Computed values

| formula | space group | theory | result |
|---|---|---|---|
| C7H9Cl4Hg2NO | P-1 | r²SCAN+rVV10 | effective mass of electrons at an angle of 8° to the crystallographic a axis 0.82 m₀; electron m* at 11° relative to the c axis 1.1 m₀; electron effective mass m* along a direction tilted 11° from the reciprocal axis b* 3.3 m₀ |
| Rb2HfSb2O6 | C2/m | r²SCAN+rVV10 | electron effective mass along b 0.93 m₀; electron m* at 21° relative to the c axis 1.1 m₀; conduction-band effective mass at 13° from [101] 1.6 m₀ |
| Ba2GaTiTe5 | Cmc21 | r²SCAN+rVV10 | electron effective mass me* along the a direction 0.23 m₀; electron m* (∥ c) 0.43 m₀; electron effective mass along b 4.2 m₀ |
| Cs2CePmSe4 | P2/m | r²SCAN+rVV10 | electron effective mass along b 0.58 m₀; effective mass of electrons at an angle of 17° to the crystallographic a axis 0.61 m₀; me* (17° from c*) 0.68 m₀ |
| Li2AcAlO4 | I-42m | DFT-r2SCAN | conduction-band effective mass parallel to the ab plane 0.47 m₀; electron m* (∥ c) 0.45 m₀ |
| strontium pyroniobate | Cmcm | DFT-r2SCAN | electron effective mass me* along the a direction 0.43 m₀; electron m* (∥ c) 1.3 m₀; electron effective mass along b 1.9 m₀ |
| C10H24ClGaN2O2 | P-1 | r²SCAN+rVV10 | conduction-band effective mass at 15° from [1−10] 1.5 m₀; conduction-band effective mass at 29° from [110] 2.2 m₀; conduction-band effective mass at 11° from [111] 2.5 m₀ |
| SrCaFe(PO4)2 | P-1 | r²SCAN+U | conduction-band effective mass at 20° from [1−10] 22 m₀; electron m* at 4° relative to the c axis 31 m₀; electron effective mass m* along a direction tilted 23° from the reciprocal axis b* 39 m₀ |
| RaIn2O4 | P21/m | DFT-r2SCAN | electron effective mass me* along the a direction 0.27 m₀; electron effective mass along b 0.28 m₀; effective mass of electrons along the ab-plane normal 0.33 m₀ |
| Cs2LiAsS4 | Cmc21 | r²SCAN+rVV10 | electron effective mass me* along the a direction 0.37 m₀; electron m* (∥ c) 5.3 m₀; electron effective mass along b 17 m₀ |
| CrSI | Pmmn | r²SCAN+rVV10 | electron effective mass along b 0.28 m₀; electron effective mass me* along the a direction 5.0 m₀; electron m* (∥ c) 24 m₀ |
| K4InBr4Cl | I4/m | r²SCAN+rVV10 | electron m* (∥ c) 0.24 m₀ |